Calculated properties

Crystal, Space group, System, Method, Remark, Result, lab value
zincblende zinc sulfide, -, uniaxial strain ∥ [110]: +2%, mTASK, -, computed energy band gap 4.04 eV, "unstrained ZnS (sphalerite, F-43m): band gap 3.54 eV (298 K)"
intermetallic PdAgZnIn, "F-43m, cubic", -, PBEsol, -, density of states N(E) averaged over approximately E_F ± 0.2 eV 0.279 states/eV per atom; Fermi-surface average of v_F 12.46 10⁵ m/s; G_H 20.62 GPa; isotropic Young's modulus in the Voigt–Reuss–Hill (VRH) scheme 58.67 GPa; elastic stiffness constant C11 131.9 GPa; elastic stiffness constant C12 122.7 GPa, -
SrBeSbH, "P3m1, trigonal", uniaxial strain ∥ [0001]: +1.5%, r²SCAN+rVV10, -, volume per atom 19.2 Å^3/atom, -
ordered Rb0.5K0.5SbF4, "C2, monoclinic", -, BEEF-vdW, -, formation energy -2.68 eV atom⁻¹, -
SrCu2F6 (strontium copper fluoride), "P-31m, trigonal", at the lattice parameters of SrNi2F6, PBEsol, -, computed energy band gap 0.00 eV, -
SrCaMgS3, C2/c, -, r2SCAN, doubtful, m_e* 0.44 m_e, -
intermetallic LaSc3, "P-6m2, hexagonal", -, HSE06, -, Debye temperature Θ_D from the average sound velocity 257.5 K, -
ordered In0.5Ga0.25Al0.25Sb, "I-42m, tetragonal", -, r2SCAN, -, computed energy band gap 0.49 eV, -